Calculated properties

a collision-limit estimate on r2SCAN-D4//PBE0-D3(BJ) predicts that the gas-phase reaction HfCl3(Me-amd) → HfCl2(Me-amd) + Cl (Me-amd: N,N'-dimethylacetamidinato) (remark: not checked against measurements) has an upper-limit estimate of log10(k∞ / s⁻¹) at T = 200 °C of -38.8, an upper-limit estimate of log10(k∞ / s⁻¹) at T = 300 °C of -29.1 and an upper-limit estimate of log10(k∞ / s⁻¹) at T = 400 °C of -22.4.
B2GP-PLYP-D3(BJ)//ωB97X-D3(BJ) predicts that the gas-phase dissociation SiH3(OEt) → SiH3 + OEt (remark: not checked against measurements; a structure keeps a stray imaginary mode) has a D_0 of 4.70 eV.
LDA + Landauer transport predicts that Co at the Σ3(111)[1-10] coherent twin boundary in fcc Cu (solute in place of Cu, solute density per area 6.02 nm⁻²) (remark: the same calculation in r2SCAN missed its lab check on pure metals' clean boundaries; the solute hardly binds there; the solute's site lies off the boundary plane; the functionals differ widely on the added resistance; what a magnetic solute adds depends strongly on the functional; may not be converged) has a spin-resolved specific resistance (spin up) of 0.281 fΩ m² and a specific resistance for spin-down electrons of 1.37 fΩ m².
ωB97M-V//ωB97X-D3(BJ) gives the gas-phase dissociation AlMe(CF3)⁻ → AlMe + CF3⁻ (remark: not checked against measurements) a dissociation energy at 0 K of 1.75 eV.